Within r²SCAN with HSE06 band edges, sulfur incorporated on the oxygen sublattice (S<sub>O</sub>) in corundum (aluminum oxide) (remark: a further charge may be stable) is found to have a q<sub>max</sub> (stable charge states) of 5 e. Within HISS, an O vacancy near the interface of HfO2 on GaN(0001) (4.7 Å into the amorphous HfO2 from interface 2, the N face, (000-1), of GaN against HfO2, at a site bonded to 3 Hf) (remark: one site in one model; a metastable level in HSE06; the same calculation in HSE06 missed its lab check) is found to have a trap energy E<sub>T</sub> − E<sub>V</sub> for the +1/0 transition, with respect to the GaN valence band of 3.69 eV. Within r²SCAN, an O atom (of a hydroxyl; neighbours In at 2.25 Å (which has 6 O), In at 2.25 Å (6 O), In at 2.63 Å (6 O); H at 0.972 Å; 0.97 Å from the defect) at interstitial H (charge +1; as a hydroxyl; nearest metals Ga at 2.5 Å, In at 2.5 Å, In at 2.6 Å, In at 2.6 Å and In at 3.1 Å) in indium gallium oxide (amorphous, 3 In per 1 Ga) (remark: not checked against measurements; a learned potential made the glass; without the cell's charged background, about 0.2 eV higher per unit of positive charge; with the core hole its sign may differ) is found to have an initial-state O 1s core-level binding energy shift relative to the O average in the defect-free film of 0.87 eV and an O 1s binding energy shift in the initial-state approximation, relative to the same atom without the defect of 1.28 eV. Sn replacing Si at the (131) twin boundary in C54-phase TiSi<sub>2</sub> (0.73 nm² of boundary area per solute atom, cell axes in order of increasing length a, b, c) was studied in RPBE (remark: not checked against measurements), where its Rice-Wang ΔW<sub>sep</sub> per solute, most favorable free-surface site on either side of the fracture (< 0 embrittling) equals -1.46 eV. La on Al's site in Ti2AlC (P63/mmc) was studied in RPBE on r²SCAN geometries (remark: not checked against measurements), where its solution energy of La relative to bulk La and bulk Al equals 1.99 eV. H_i in a-Sn-Zn-O (Sn:Zn = 1:2) (averaged over sites) was studied in HISS (remark: a learned potential made the glass; not checked against measurements; in r2SCAN it would probably ionise first at some sites), where its easiest single-hop barrier for hydrogen migration among the metal cations, charge state -1 equals 1.08 eV. the reaction RhCl(CO)* → RhCl* + CO* on Si-terminated MnP-type RhSi(011) (axes b < a < c) precovered with 15.2 Si per nm² (1.58 nm² cell) was studied in harmonic transition-state theory on RPBE//rev-vdW-DF2 (remark: the surface itself rearranges; the barrier may be too high, as the path starts above the reactants' lowest state), where its log10 of the reverse reaction rate per site in s⁻¹ at unit coverages and 300 °C equals 11.1. A Ga atom (neighbours O at 1.81, 1.82, 1.87 and 1.88 Å; nearest metal Ga at 3.10 Å; 4.89 Å from the defect) at an O vacancy holding one H (charge 0; as H on metal; the missing O was bonded to 2 Ga and 2 Zn; nearest metals Zn at 1.8 Å, Ga at 1.9 Å, Ga at 2.0 Å, Zn at 2.2 Å and Ga at 3.3 Å) in gallium zinc oxide (amorphous, 5 Ga per 1 Zn) was studied in LAK on r²SCAN geometries (remark: a learned potential made the glass; it may ionize in a larger cell; this form is never the stable one in HSE06), where its local s spin magnetization inside the PAW sphere equals 0.008 electrons, its p-projected spin density integrated over the atomic PAW sphere equals 0.006 electrons and its d contribution to the atomic spin moment inside the PAW sphere equals 0.001 electrons.